First-principles data

When Mn$_5$FeO$_8$ in Cm, no. 8 is calculated with r2SCAN, the magnetic moment is 0.1 μB per atom.
We ran LDA on InGa$_3$Se$_4$ in P3m1, no. 156 and found that its electron effective mass is 0.07 electron masses.